First-principles data

At the r2SCAN+rVV10 level, Pt(MeCp)Me3 adsorbed on bare bixbyite In2O3(111) (associative (non-dissociative) adsorption at 0.56 nm⁻²) shows a shortest non-bonded adsorbate C to surface In distance of 2.91 Å and a largest-magnitude change in Pt-C bond length on adsorption (signed) of 0.055 Å.